Calculated properties

Task: estimate the result of a mean-field microkinetic model on r²SCAN+rVV10//rev-vdW-DF2 (worse than guessing on published processes) for thermal ALD of Pt on Pt(111) using Pt(CH3)2(COD) followed by H2 (doses: 10 Pa for 2 s then 100 Pa for 10 s, with 5 s purges, cod: 1,5-cyclooctadiene) (remark: this model missed its lab check; the precursor already loosens a ligand as it lands; the model has no sink for the precursor's carbon, so any that stays limits growth; no growth of Pt, with solid C favoured; that may be false, as this functional puts deposition too far uphill).
Answer: net Pt GPC at 200 °C 0.00 atoms/nm²